At the r²SCAN+U level, the (102) surface of Cs2CrO4 [Pnma] (no spin) shows a surface formation energy of 0.23 J/m². At the r²SCAN level, Ba2LaC10O3 [Pmm2] shows a calculated band gap of 0.00 eV. At the r²SCAN level, AuSc23Se24S24 [P1] shows an atomic volume of 21.7 Å³ per atom. According to r²SCAN+U, Ni37Ir2O40 [P-1] has a shear modulus G of 99 GPa and an E of 256 GPa. At the r²SCAN level, NaNiVO4 [Imma] shows a K_0 of 137 GPa. At the r²SCAN+rVV10 level, trigonal YCdAsSe [P-3] shows a calculated density of 5.65 g/cm^3, a signed distance to the hull of all other phases (positive above) of 64 meV atom⁻¹ and a cohesive energy of 4.08 eV per atom. According to AFQMC on the volume (with the RPA's size correction), rhombohedral Ba₃H₂Si₂O₆ [R-3m] has a volume from auxiliary-field quantum Monte Carlo of 15.14 Å³ per atom, a volume correction ΔV/V from AFQMC of 0.6 % and an auxiliary-field QMC bulk modulus B of 75 GPa. According to DD-r²SCANH with spin-orbit coupling, PbPa2O6 [P-31m] has an E_g^dir − E_g (DD-r2SCANH) of 0.15 eV.